Task: estimate the HSE06+D3(BJ) result for Li<sub>2</sub>TeCl<sub>6</sub> (space group P-31c) (remark: doubtful: it includes the strain energy of another functional's geometry).
Answer: total energy with respect to the P-31m configuration with 67% unlike-atom pairs -0.458 meV atom⁻¹

Task: estimate the hybrid DFT (HSE06) result for Li2TeF6 (space group P-31c).
Answer: total energy with respect to the P-31m configuration with 67% unlike-atom pairs 53.13 meV atom⁻¹

Q: What does hybrid DFT (HSE06) give for AuPd2Te6 (space group P-31m, trigonal) (P-31m site ordering, fraction of unlike pairs = 33%) (remark: doubtful: it includes the strain energy of another functional's geometry)?
A: The total energy with respect to the P-31m configuration with 67% unlike-atom pairs is 7.290 meV atom⁻¹.

Task: estimate the DFT-PBEsol result for Li2WF6 (space group P312).
Answer: total energy with respect to the P-31m configuration with 67% unlike-atom pairs 35.57 meV atom⁻¹

Task: estimate the DFT (LDA) result for Pt<sub>2</sub>PdSe<sub>6</sub> (space group P-31c) (remark: doubtful: it includes the strain energy of another functional's geometry).
Answer: total energy with respect to the P-31m configuration with 67% unlike-atom pairs 4.141 meV atom⁻¹